compound & theory & result \\
\hline
tetragonal Ta$_{2}$Si(101) grown on orthorhombic PdP$_{2}$O$_{6}$(210) & r2SCAN+rVV10 & shortest distance across 2.11 Å; interface dipole -3.95 eV \\
hexagonal ZrB$_{2}$(10-11) grown on tetragonal InGaP$_{2}$(112) [zincblende (110)] & r2SCAN+rVV10 & shortest distance across 1.95 Å; interface dipole -0.319 eV \\
orthorhombic IrSi(011) grown on tetragonal ZnF$_{2}$(101) & r2SCAN+rVV10 & shortest distance across 1.64 Å; interface dipole 0.422 eV \\
Fd-3m Ge(100) on Pnma MgB4(101) & r2SCAN+rVV10 & shortest distance across 2.04 Å \\
Im-3m W(110) on Pnma CaSnO3(010), fit 3 & r2SCAN+rVV10 & shortest distance across 1.94 Å; interface dipole 0.663 eV \\
P63/mmc Ti2InN(0001) on Fm-3m ThO2(111), fit 2 & r2SCAN+rVV10 & shortest distance across 2.12 Å; interface dipole 2.56 eV \\
Fm-3m Cu(100) on C2/c Al2Ge2O7(100) & r2SCAN+rVV10 & shortest distance across 1.93 Å; interface dipole -2.62 eV \\
tetragonal TiAl(101) grown on tetragonal CuGaS$_{2}$(103) & r2SCAN+rVV10 & shortest distance across 2.35 Å; interface dipole -0.718 eV \\